With rev-vdW-DF2 with HSE06 band edges, we obtain for Cl at an interstitial site (Clᵢ) in ordered AlSb₀.₅As₀.₅ (P-4m2, #115) (an ordered alloy, with the pure elements as reservoirs) (remark: a lower state may be missing; not checked against measurements) a defect formation energy at mid-gap of 0.40 eV and a ground-state defect charge for EF − EV = Eg/2 of -1 e.

Calculations on interstitial Ta in 1T-HfS2 (P-3m1) with DFT-HSE06 (remark: a lower state may be missing; spin-orbit coupling matters here, and is left out; a less sure level; may be too deep; less sure for a partly filled d or f shell; this method missed its lab check) yield a (+1/0) CTL below the CBM of 0.09 eV.

Calculations on CH₄ on P-dimer-terminated InP(100)-(2×2) with an H coverage of one per dimer (coverage 0.72 per nm², intact) with ωB97M-V//r²SCAN+rVV10 (remark: not checked against measurements) yield a ΔE_ads (negative means binding) of -0.25 eV.

With r²SCAN+rVV10, we obtain for the etch step *TiI2 + *I → TiI3(g) (the Ti is an adatom, and takes I from the terrace) on Ti(0001) with a terrace I density of 3.4 per nm² (1.19 nm² cell) (remark: not checked against measurements; r2SCAN+rVV10's magnetism here may be an artefact; the product is barely a minimum; the saddle may be that of another motion) a backward barrier from the adsorbed product state of 0.01 eV.

With r²SCAN+rVV10, we obtain for the etch step *RuCl + *Cl → RuCl2(g) (the Ru is an adatom, and takes Cl from the terrace) on RuAl(110) with 1.0 Cl per nm² on its terrace (1.00 nm² cell) (remark: r2SCAN+rVV10's magnetism here may be an artefact) a Ru-Cl separation at the saddle point (bond formed in the reaction) of 3.12 Å, a Ru-Cl distance at the transition state, a bond that the reaction breaks, shorter of two of 2.47 Å, a Ru-Cl interatomic distance at the saddle point, longer of two bonds the reaction breaks of 2.62 Å and a lower limit of the imaginary vibrational frequency at the transition state of 86 cm^-1.

With HSE06 ΔSCF on r²SCAN geometries, we obtain for an In atom (with a share of the trapped electrons; neighbours O at 2.11, 2.11 and 2.19 Å; nearest metal Ga at 2.62 Å; 1.33 Å from the defect) at an O vacancy with one H 2.7 Å away (charge -1; as H on metal; the missing O was bonded to 1 In, 1 Ga and 1 Zn; the metals nearest to the vacant site are In at 1.3 Å, Ga at 1.6 Å, Zn at 2.7 Å, In at 3.1 Å and Ga at 3.4 Å) in amorphous InGaZnO₄ cooled from the melt at 270 K/ps (remark: not checked against measurements; a learned potential made the glass; metals trap two of the electrons, and in HSE06 such forms are almost never as stable as charge +1; without the cell's charged background, about 0.2 eV higher per unit of positive charge) an indium 3d core-level binding energy minus its mean value in the film without defects of -0.04 eV.

Calculations on a t-Hf₀.₅Zr₀.₅O₂ (101) slab in vacuum (P42/nmc, 5 cation layers) (indexed on a 3.6 × 3.6 × 5.2 Å cell, Hf and Zr in alternate planes, with 4 HF taken up on each face per 45 Å² cell) with one-shot HSE06 on r²SCAN+rVV10 orbitals and geometries (remark: not checked against measurements; it may have no barrier to the lower form; sensitive to the arrangement of H; only metastable; the k-mesh can miss a band edge) yield an EA (higher-vacuum-level surface) of 1.62 eV and an electron affinity (EA) on the lower-vacuum-level side of 1.40 eV.

Calculations on N(CH₃)₂* → CH₃NCH₂* + H* on the Si-terminated Mo₅Si₃(110) surface with optB88-vdW//rev-vdW-DF2 (remark: not checked against measurements) yield a reaction energy at infinite separation of the adsorbed species of -0.23 eV.

With ωB97M-V//ωB97X-D3(BJ), we obtain for the gas-phase dissociative ionization e⁻ + NbCl4(NEtMe) → NbCl3(NEtMe)⁺ + Cl + 2 e⁻ (remark: not checked against measurements) a thermodynamic threshold energy at 0 K of 9.98 eV.

Calculations on a bilayer of GaSe-type Ga2SSe (S-Ga-Ga-Se from the bottom) on HfS2 in AbC AccA stacking (sites lettered from the bottom, anions in capitals, strained to a common lattice) with HSE06-D3(BJ) on r²SCAN+rVV10 geometries (remark: not checked against measurements) yield a potential step ΔV (upper minus lower vacuum) of 199.3 mV.

With r²SCAN+rVV10, we obtain for polar orthorhombic (Pca21) HfO2 with Ce on 12.5% of the cation sites (clamped to the polar phase's (111) plane at +2% biaxial strain, in its own lowest orientation, one quasi-random Hf28Ce4O64 cell) a cell volume normalised by the number of cation sites of 34.95 Å^3 and a mean biaxial stress (tension positive) of 6.7 GPa.

With DD-PBE0 on HSE06 geometries, we obtain for the Sc–B complex (Sc_Mg–B_Mg) in rock-salt MgO (charge -1, spin 1/2, about Cs symmetry, nucleus: Mg with 6 O at 2.05 to 2.12 Å, 3.31 Å from the atom with the most spin) a ²⁵Mg NQCC of -0.84 MHz and a spin density integrated over the atom's Voronoi cell of 0.005 electrons.